## H at the Σ27 (115)[1-10] symmetric tilt grain boundary of fcc Cu, interstitial dopant, areal concentration 3.01×10¹⁸ m⁻²
LAK + Landauer transport results
remark: the same calculation in r2SCAN missed its lab check on pure metals' clean boundaries; may depend on the cell's size; may not be converged
solute contribution to the specific grain boundary resistance: 0.111 fΩ m²
specific resistance (resistance × area): 0.235 fΩ m²
mean electron reflection probability: 20.9 %
areal Landauer conductance: 0.8909 ×10¹⁵ S/m²

## baddeleyite (zirconium dioxide), C–Si complex (C$_{O}$–Si$_{Zr}$), net charge +3, electron spin 1/2, host O site with 3 bonds to Zr averaging 2.09 Å, symmetry close to C1
r²SCAN on HSE06 geometries results
total carbon spin population: 0.54 electrons
total oxygen spin population: 0.29 electrons
total silicon spin population: 0.02 electrons
total zirconium spin population: 0.14 electrons

## amorphous LaAlO$_{3}$ network, one H2O molecule, lowest-energy site in one cell, centered 2.26 Å from the nearest atom of the pristine glass, shortest contact H–O 1.44 Å
PBE0-D3(BJ) on r²SCAN+rVV10 geometries results
remark: not checked against measurements; a learned potential made the glass; for the intact gas, which may also react with the glass; a lower site may be missing
energy of solution from the gas phase (negative if energetically favourable): -0.64 eV

## O$_{2}$* → 2 O* on PF$_{3}$-precovered Rh(111) (3.0 PF$_{3}$/nm²), supercell area of 1.01 nm²
harmonic transition-state theory on r²SCAN+rVV10//rev-vdW-DF2 results
remark: the same calculation in rev-vdW-DF2 missed its lab check on clean surfaces' barriers; the slab's lower magnetic state isn't used
200 °C forward rate constant, log10(k/s⁻¹): 11.5
300 °C forward rate constant, log10(k/s⁻¹): 11.8
400 °C forward rate constant, log10(k/s⁻¹): 12.0
log10 of the reverse rate constant in s⁻¹ at 300 °C, per site at unit coverages: -12.3

## H-Ge(111) surface with each top Ge atom singly terminated, etch step (*Ge)GeCl3 → *GeCl + GeCl2(g) (GeCl2 leaving), cell area 1.25 nm²
transition-state theory on r²SCAN+rVV10 results
remark: this method missed its lab check on barriers
log10 of the barrier-crossing rate constant in s⁻¹ at 25 °C: -6.2
log10 of the barrier-crossing rate constant in s⁻¹ at 250 °C: 2.0
log10 of the barrier-crossing rate constant in s⁻¹ at 600 °C: 6.3

## Ti substituting for Cu at the coincidence interface of Al-terminated θ-CuAl2(001) with O-terminated α-quartz SiO2(0001), substituting on the most open Cu site, one solute atom per 1.08 nm², matched at 3:5 surface cells, rotated by 15°, SiO2 strained by 3.5% and -0.4%
r²SCAN results
remark: not checked against measurements; an idealized interface, with no sites tried inside the SiO2; the partner has distorted
solute segregation energy, referenced to a substitutional site in bulk CuAl$_{2}$ (negative values favour segregation): -1.06 eV

## polar orthorhombic (Pca21) Hf0.5Zr0.5O2 with Be on 3.12% of the cation sites and compensating vacancies on 1.56% of the O sites, (111) film at -2% biaxial strain, one quasi-random Zr16Hf15BeO63 cell, uniform polarization reversal through the tetragonal structure
HSE06 on r²SCAN+rVV10 geometries results
remark: the tetragonal structure is distorted
theoretical band gap E$_{g}$ (at the transition state): 5.5 eV

## a-InGaZnO (In:Ga:Zn = 2:1:1), O atom (neighbours Ga at 1.90 Å (which has 5 O), In at 2.05 Å (6 O), In at 2.07 Å (6 O)), defect-free, melt-quenched sample 8, broadened by 1 eV, energy scale aligned to the experimental peak of ZnO
r²SCAN with half a core hole results
remark: not checked against measurements; a learned potential made the glass
O K-edge XAS peak cross-section (1st of 2 peaks): 0.84 Mb
oxygen K-edge photoabsorption cross section at peak 2 of 2: 1.20 Mb

## the aqueous cleavage of the B-O bond of B(OH)F-OSi(OH)3 (a cluster model of borosilicate glass) by HF2⁻ with NH4⁺, 3 further explicit waters, etchant at 1 mol/L, its parts already together, associative path
LC-ωPBE-D3(BJ)/SMD//B3LYP-D4 results
remark: this method missed its lab check; the change with temperature is unreliable; rough, as its top isn't a saddle
log10 of the per-bond transition state theory rate in s⁻¹ at 80 °C with 1 M preformed etchant complex: 4.5

## alpha-quartz silica (space group P3$_{2}$21), Ga–P complex (Ga$_{Si}$–P$_{Si}$), charge +1, spin 1/2, about C1 symmetry, nucleus: Ga with 4 O at 1.75 to 1.92 Å, part of the defect, 1.92 Å from the atom with the most spin
HSE06 results
remark: HSE06, which gave the structure, may spread the hole too far; the sign means little, as η is near 1
⁶⁹Ga quadrupole coupling constant: -46.1 MHz
EFG asymmetry (V$_{xx}$ − V$_{yy}$)/V$_{zz}$: 0.93

## silyl-transfer reaction MoO$_{2}$I$_{2}$ + SiH$_{2}$Cl$_{2}$ → MoO$_{2}$(SiHCl$_{2}$)I + HI in the gas phase
PW6B95-D3(BJ)//ωB97X-D3(BJ) results
remark: not checked against measurements
activation enthalpy ΔH‡ at 298 K for the singlet pathway from isolated reactants: 150.5 kJ mol⁻¹

## Ni2Si (space group Pnma), free-standing 0.37 nm thick (010) film, 2 atomic layers, 300 K, current along [001]
PBEsol on rescaled r²SCAN geometries results
remark: not checked against measurements
ballistic electrical conductance per unit transverse length: 5.14 G₀/nm
conductance per unit cross-section in the ballistic limit: 1.08 ×10¹⁵ S/m²
ballistic conductance per unit area relative to bulk: 1.76
fraction of bulk conductivity at the same constant scattering time: 1.46